[HSE06 + SOC] CaIn2P2 (No. 194), electrons: highest power factor over relaxation time (with a coefficient of at least 100 microvolt per K, 300 K) = 6.7 ×10¹⁰ W/(m K² s)
[r2SCAN meta-GGA] Na3SbO3 (No. 217), at 300 K: lattice thermal conductivity = 3.0 W/(m K), lattice thermal conductivity in 100 nm grains = 2.0 W/(m K), lattice thermal diffusivity = 1.3 mm²/s, tunnelling percent of conductivity = 13
[r2SCAN + SOC] TiTaMoCo (No. 216): orbital moments (spins along c, Mo) = -0.006 μB
[HSE06 hybrid DFT] CuNb3O8 (P21/c), Mg on Cu's site (remark: further charges may be stable): transition level above valence band (+1/0) = 1.37 eV, transition level below conduction band (+1/0) = 0.41 eV
[r2SCAN+U] cobalt(III) phosphate (CoPO4) (No. 33): rms displacement along one axis at 0 K (Co) = 0.048 Å, rms displacement along one axis at 0 K (P) = 0.048 Å, rms displacement along one axis at 0 K (O) = 0.068 Å
[r2SCAN + SOC] La12Co6Au (No. 204): orbital moments (spins along c, La) = -0.005 μB, orbital moments (spins along c, Au) = -0.009 μB, orbital moments (spins along a, La) = -0.004 μB, orbital moments (spins along a, Au) = 0.000 μB
[r2SCAN with HSE06 band edges] ordered Ba0.5Ca0.5O (No. 62), native calcium interstitial (Ca(i)), in the growth that favours it most (remark: further charges may be stable): formation energy with Fermi level in mid gap = 1.87 eV
[r2SCAN meta-GGA] BaGe2O5 (Cmce), neutral Ge vacancy, site 8f at 0 -0.0 0.36, Ge-rich: formation energy = 8.0 eV
[r2SCAN meta-GGA] Mg3Ru2IrSn3 (No. 189), 193Ir Mössbauer spectrum: quadrupole splitting (Ir) = 2.76 mm/s, field gradient Vzz (Ir) = 17.9 ×10²¹ V/m², field gradient's asymmetry (Ir) = 0.00
[r2SCAN + SOC] Ti2MnPt9 (No. 123): magnetic anisotropy constant = 0.48 MJ/m³, magnetic anisotropy energy = 0.54 meV per magnetic atom
[r2SCAN with HSE06 band edges] silicon pyrophosphate (SiP2O7) (No. 176), silicon-site niobium (Nb(Si)), in the growth that favours it most (remark: further charges may be stable): formation energy with Fermi level at valence band top (charge +1) = -2.86 eV, formation energy with Fermi level at valence band top (charge 0) = 1.25 eV, formation energy with Fermi level at valence band top (charge -1) = 6.96 eV
[DD-RSH-CAM] chalcostibite copper antimony disulfide (No. 62), vacancy on the sulfur sublattice (V(S)), site 4c at 0.12 0.25 0.32 (remark: further charges may be stable): transition level above valence band (+2/0) = 0.74 eV, transition level below conduction band (+2/0) = 1.05 eV
[r2SCAN meta-GGA] NiPd6Cu (No. 12): mean Bader basin volume (Ni) = 11.1 Å³, mean Bader basin volume (Pd) = 15.1 Å³, mean Bader basin volume (Cu) = 11.3 Å³
[r2SCAN with hybrid band edges] a-Sc0.7Ba0.3O0.82N0.35 on an AlGaAs2 substrate (remark: a learned potential made the glass; this method failed its lab check): electron barrier = 0.914 eV
[r2SCAN + SOC] FeIr5 (No. 38): magnetic anisotropy constant = 5.12 MJ/m³, magnetic anisotropy energy = 2.7 meV per magnetic atom, magnetic anisotropy field = 30 T, magnetic hardness parameter = 5.91, bound on the energy product = 37 kJ/m³
[r2SCAN+U+rVV10 shifted to the HSE06 gap] GaCrF3 (No. 2): refractive index at 589 nm = 3.21, birefringence at 589 nm = 3.912